{"formula": "PbTe(112̄4) surface", "sg": "P6₃/mmc", "xc": "r²SCAN+rVV10", "specific surface energy [J/m^2]": 0.40}
{"formula": "Cr₂F₅", "sg": "C2/c", "case": "double counting: fixed, bands: r2scan, kelvin: 600", "xc": "r²SCAN+DMFT at 600 K with a fixed double counting", "share of the density of states projected onto magnetic ions at the poorer gap edge in dynamical mean-field theory (0 if there is no gap or a wide band sets it) [%]": 1}
{"formula": "half-Heusler NbRuSb(110) surface", "sg": "F4̄3m", "xc": "r2SCAN meta-GGA", "specific surface energy [J/m^2]": 1.97}
{"formula": "As2S5", "sg": "Fdd2", "xc": "HSE06 hybrid DFT", "calculated bandgap [eV]": 2.99, "expt.": "As2S5 (amorphous): optical gap = 2.2 eV (optical absorption edge)"}
{"formula": "V3Ru4Si", "sg": "R-3m", "xc": "r2SCAN meta-GGA", "total magnetic moment per atom [μ_B/atom]": 0.21}
{"formula": "Hg2Cd2TeS3", "sg": "C2", "xc": "r²SCAN+rVV10", "shear modulus [GPa]": 14, "modulus of elasticity [GPa]": 39}
{"formula": "TiSnO₄", "sg": "Cmmm", "xc": "r2SCAN meta-GGA", "ΔH_f [eV atom⁻¹]": -2.57}
{"formula": "AlV₃O₉", "sg": "C2/c", "xc": "r²SCAN+U", "ΔH_f [eV atom⁻¹]": -2.52}
{"formula": "HfTiC₂", "sg": "R3̄m", "xc": "r2SCAN meta-GGA", "volume per atom [Å³ per atom]": 11.3}
{"formula": "Ca₃RuO₆(111) surface", "sg": "P2₁/c", "xc": "r2SCAN meta-GGA", "WF [eV]": 5.33}
{"formula": "mullite-type Al₅O₆(BO₃)", "case": "(021) surface", "xc": "r2SCAN meta-GGA", "remark": "may be polar", "specific surface energy [J/m^2]": 1.44}
{"formula": "Sr2(CN2)F2", "sg": "P-3m1", "xc": "HSE06 hybrid DFT", "calculated smallest direct band-gap energy E_g,dir [eV]": 5.00}
{"formula": "CrMnSb₂", "sg": "P3̄m1", "xc": "r2SCAN meta-GGA", "volumetric mass density [g/cm^3]": 6.71, "energy above the convex hull of competing phases [meV per atom]": 5, "cohesive energy (E_coh) [eV atom⁻¹]": 3.14, "Fermi-level density of states [per eV per atom]": 0.36}
{"formula": "Sc₆AsS₅", "sg": "C2/m", "xc": "r2SCAN meta-GGA", "total magnetic moment per atom [μ_B/atom]": 0.00}
{"formula": "MnCo", "sg": "P4/mmm", "xc": "DFT (PBEsol)", "K_0 [GPa]": 231}
{"formula": "CaNi4B", "sg": "P6/mmm", "xc": "r2SCAN meta-GGA", "K_0 [GPa]": 151}
{"formula": "Mo₂Fe₃Si", "sg": "P6₃/mmc", "xc": "r2SCAN meta-GGA", "total magnetic moment per atom [μ_B/atom]": 1.23}
{"formula": "BaW₂O₆", "sg": "Cmcm", "xc": "HSE06 hybrid DFT", "calculated bandgap [eV]": 0.00}
{"formula": "RbCrF₆", "sg": "R3̄", "xc": "r²SCAN+U", "remark": "the magnetic order is undecided", "total magnetic moment per atom [μ_B/atom]": 0.12}
{"formula": "Ca₈Zn₃CoSi₈O₂₈", "sg": "P4̄", "xc": "r²SCAN+U", "volume per atom [Å³ per atom]": 12.7}
{"formula": "Pb₉TiO₁₁", "sg": "P4", "xc": "G0W0 with spin-orbit coupling", "calculated bandgap [eV]": 2.67}
{"formula": "ThNi2P2", "sg": "P4/nmm", "xc": "r2SCAN meta-GGA", "volume per atom [Å³ per atom]": 15.1}
{"formula": "HoMoB₄", "sg": "Pbam", "xc": "HSE06 hybrid DFT", "remark": "4f levels left out", "calculated smallest direct band-gap energy E_g,dir [eV]": 0.63}
{"formula": "Pd₃Cu₅(100) surface", "sg": "Im3̄m", "xc": "r2SCAN meta-GGA", "specific surface energy [J/m^2]": 1.83}